Simulation summary

[PBEsol] Y3AgGa2 (P4/mmm): elastic constant C33 = 92.62 GPa, elastic constant C44 = 48.46 GPa, Poisson's ratio (Hill average) = 0.310, longitudinal speed of sound in a polycrystal = 4.249 km/s, transverse speed of sound in a polycrystal = 2.229 km/s, elastic Debye temperature = 263.8 K
[r²SCAN+SOC] AlCCo₂Fe (P4/mmm), -2% isotropic strain within the (100) plane: net moment = 0.76 μB per atom
[PET-MAD-S 1.6 (machine-learned potential)] GeSi₃V₂ (Amm2): shear modulus (Hill average) = 135.1 GPa, Young's modulus (Hill average) = 319.4 GPa, Poisson's ratio (Hill average) = 0.182, longitudinal speed of sound in a polycrystal = 7.893 km/s, transverse speed of sound in a polycrystal = 4.923 km/s, elastic Debye temperature = 689.6 K
[PET-OMat-S (machine-learned potential)] Br₂HK (R3̄m), uniaxial [11̄00] strain of -2.4% (remark: without LO-TO splitting): top optical phonon = 890 cm⁻¹